Q: What does rev-vdW-DF2//r2SCAN+rVV10 give for the removal of one surface atom as CO2(g) on diamond(100)-(2×1), with one H on each dimer atom, after adsorbing 15.8 O per nm² (1.01 nm² surface cell) (remark: not checked against measurements; an upper bound)?
A: The E_rem, lowest value among the sites found, any ligands sourced from the surface is 2.53 eV.

Q: What does r2SCAN with half a core hole give for an O atom (neighbours Zn at 1.89 Å (which has 5 O), Ga at 1.92 Å (4 O), Zn at 1.97 Å (4 O), In at 2.45 Å (6 O); 3.93 Å from the defect) at an O vacancy (charge +2; the missing O was bonded to 2 In, 1 Ga and 1 Zn; nearest metals In at 2.2 Å, Ga at 2.3 Å, In at 2.3 Å, Zn at 2.9 Å and Zn at 3.4 Å) in amorphous InGaZnO_x (In/Ga/Zn molar ratio 2/1/3) (spectrum broadened by 1 eV, photon energies calibrated using the experimental ZnO peak) (remark: not checked against measurements; a learned potential made the glass; includes a lasting rearrangement of the glass)?
A: The absolute height of the 1st of 3 peaks in the oxygen K-edge absorption spectrum is 0.77 Mb, the absolute height of the 2nd of 3 peaks in the oxygen K-edge absorption spectrum is 1.21 Mb and the maximum cross-section of the 3rd of 3 peaks in the O K-edge absorption spectrum is 0.57 Mb.

Task: estimate the HSE06-D3(BJ)//r2SCAN+rVV10 with a CCSD(T) cluster correction result for the reaction N-H* + ZnMe2 → N-ZnMe* + CH4 (first ligand exchange) on β-Si3N4(0001) functionalized with 6.0 NH2 and 6.0 NH per square nanometer (1.50 nm² supercell) (remark: r2SCAN+rVV10 missed its lab check on barriers).
Answer: E_act (adsorbed reactants → TS) 1.39 eV, relative energy of the TS (separated reactants = 0) 0.70 eV, backward activation energy from the adsorbed product complex 1.80 eV and maximum rise in energy from any state to a later one on the full reaction and desorption profile 1.39 eV

Q: What does harmonic transition-state theory on rev-vdW-DF2 give for CH3CH2I* → CH2CH2I* + H* on Ru(0001) precovered with 1.3 hfac nm⁻² (1.59 nm² cell, hfac: hexafluoroacetylacetonate) (remark: this method missed its lab check on clean surfaces' barriers; any barrier to entering the layer is left out; may be too fast, as any rise to the separated fragments isn't counted; a reactant or product has no intact minimum; further bonds break past the saddle)?
A: The log10(reaction probability per collision from the gas) at 300 °C, site blocking by the layer ignored is 0.0.

Q: What does RPBE give for an O vacancy near the SiO2/Si0.75Ge0.25(001) interface, with Si0.75Ge0.25 strained to Si (0.9 Å into the Si0.75Ge0.25 from interface 1, total charge 0, reaction: Si-Si + H2O → Si-OH + H-Si) (remark: one path at one site in one model; the bonds that change differ from those named; not checked against measurements)?
A: The E_TS relative to neutral site + H2O(g) is 1.06 eV and the E_FS − E(site⁰) − E(H2O, gas) is -0.24 eV.

Q: What does HSE06 ΔSCF on r2SCAN+rVV10 geometries give for a C atom (in C12H29N3Ta; bonded to 2 H, N and C; one of 4 alike) of the adsorbed product of the step O-H* + Ta(NtBu)(NEt2)3 → O-Ta(NtBu)(NEt2)2* + HNEt2 on hydroxylated monoclinic ZrO2(001) surface (7.5 bridging OH/nm²) (surface coverage 0.93 nm⁻²) (remark: not checked against measurements; the product may have lower forms)?
A: The core-level C 1s binding-energy shift (relative to C bonded to 2 H, N and C in gaseous Ta(NtBu)(NEt2)3, a mean over 6 such atoms) is -0.63 eV.

Q: What does LAK on r2SCAN geometries give for a Zn atom (bonded to 4 O; 3.26 Å from the defect) at interstitial H (charge -1; as H on metal; nearest metals Zn at 1.7 Å, Zn at 1.7 Å, Ga at 2.9 Å, Zn at 3.2 Å and Zn at 3.2 Å) in amorphous gallium zinc oxide with an atomic Ga:Zn ratio of 1:5 (remark: such values missed their lab check; a learned potential made the glass; usually not the lowest form at this charge)?
A: The ⁶⁷Zn quadrupole coupling constant (C_Q) is 18.7 MHz.

Q: What does transition-state theory with Eckart tunneling on ωB97M-V//ωB97X-D3(BJ) give for the homogeneous gas-phase protolytic reaction between Ta(CH3O)2(CH3)Cl2 and CH3OH producing Ta(CH3O)3Cl2 and CH4 (remark: this method missed its lab check on rates)?
A: The log10 of the ratio of reaction rate to collision rate at 100 °C in the high-pressure limit is -6.4, the log10 of the ratio of reaction rate to collision rate at 200 °C in the high-pressure limit is -6.3, the log10 of the ratio of reaction rate to collision rate at 300 °C in the high-pressure limit is -6.2 and the log10 of the ratio of reaction rate to collision rate at 400 °C in the high-pressure limit is -6.1.

Q: What does TASK give for C_O-H complex near the a-SiO2/a-InGaZnO4 interface (within non-crystalline InGaZnO4, 4.0 Å from interface no. 1) (remark: one site in one model; the glass itself may hold the carrier; the passivant doesn't stay bonded at the defect; includes a wider rearrangement of the stack; an unsure charge correction; its depth differs with its charge; the same calculation in HSE06 missed its lab check)?
A: The ε(+7/+5) − E_VBM, a-InGaZnO4 is 1.53 eV.

Q: What does HSE06 ΔSCF on r2SCAN geometries give for the O atom (of those within 4 Å) whose 1s level changes most at an O vacancy (charge 0) in amorphous InGaZnO_x (In/Ga/Zn molar ratio 4/1/1) (remark: not checked against measurements; a learned potential made the glass; some sites may ionize in a larger cell; some sites aren't minima in HSE06; some sites include a lasting rearrangement of the glass)?
A: The O 1s core-level shift (CLS) averaged over the 3 sites with 3 In as bonded neighbours and referenced to the mean O binding energy in the defect-free film is -0.34 eV, the ΔBE(O 1s) vs. the defect-free film's O mean, avg. of the 3 sites bonded to 3 In + 1 Zn is 0.04 eV and the O 1s core-level shift (CLS) averaged over the 6 sites with 4 In as bonded neighbours and referenced to the mean O binding energy in the defect-free film is -0.04 eV.

Q: What does DFT-HSE06 give for the fluorine-on-oxygen substitutional defect in amorphous indium-gallium-zinc oxide (In:Ga:Zn molar ratio of 1:1:4) (O site, d(O–Zn) = 1.87, 1.92, 1.93 Å and d(O–In) = 2.24 Å in the defect-free cell) (remark: a learned potential made the glass; not checked against measurements; one site in one model)?
A: The Fermi level, counted upwards from the conduction band minimum, at which the ion takes two electrons and parts into a neutral O vacancy and a distant ion (charge +1) is 0.13 eV.

Task: estimate the r2SCAN on r2SCAN+rVV10 geometries result for an F atom (in C4F5; bonded to C; F-C 1.35 Å) of reacted hexafluorobutadiene (split into C4F5 (on Si) and F (on Si)) on silicon (100) surface in the 2×1 reconstruction with one fluorine atom bonded to each dimer atom (surface coverage 0.85 nm⁻²) (remark: other products may be lower).
Answer: atoms-in-molecules (AIM) charge on F in the ground state -0.65 e, Bader charge on F in the core-hole state, including the charge of the hole 0.06 e and change in adsorbate Bader electron population from the ground state to the core-hole state (overestimates electron transfer) 0.13